Computed values

ordered MoReS₁.₅Te₂.₅ (P3m1) by HSE03 → magnetic moment per atom 0.08 Bohr magnetons per atom
IrMo₂O₆ (P-3m1) by DFT-PBEsol (remark: not the ground state) → magnetic moment per atom 0.41 Bohr magnetons per atom
UCoAl4 (P-62m), +3% uniaxial strain along [0001] by DFT-PBEsol → magnetic moment per atom 0.29 Bohr magnetons per atom
GeMnTe₄Tl₂ (I-42m) by rSCAN → magnetic moment per atom 0.00 Bohr magnetons per atom
Ni₇Pt (P-6m2), +2.4% biaxial strain in (0001), no Poisson relaxation by DFT-PBEsol → magnetic moment per atom 0.61 Bohr magnetons per atom
AgO₆OsTa (P312), +2% equibiaxial strain in (0001) by OFR2 → magnetic moment per atom 0.22 Bohr magnetons per atom
InMnPSr (P4/nmm) by DFT-HSE06 → magnetic moment per atom 1.18 Bohr magnetons per atom
CrFe₂Ru (P4/mmm) by BEEF-vdW (remark: doubtful) → magnetic moment per atom 0.63 Bohr magnetons per atom